compound; space group; method; result
monoclinic Cl8CsK2Zr; #10; r2SCAN+rVV10; "average Bader volume of Cs 37.6 Å3; average Bader volume of K 20.0 Å3; average Bader volume of Zr 11.5 Å3; average Bader volume of Cl 30.9 Å3"
hexagonal As2NaRb5; #194; r2SCAN+rVV10; "average Bader volume of Rb 35.7 Å3; average Bader volume of Na 14.4 Å3; average Bader volume of As 67.9 Å3"